Simulation summary

alpha-Zn<sub>3</sub>V<sub>2</sub>O<sub>8</sub>, (010) surface plane by DFT (r2SCAN) => H<sub>2</sub>O adsorption energy -0.87 eV